Calculated properties

Crystal	Space group	Theory	Density [g/cm³]	Cohesive energy [eV/atom]
Cs₃GaTe₃	P-62m, no. 189	r2SCAN+rVV10	4.22	2.91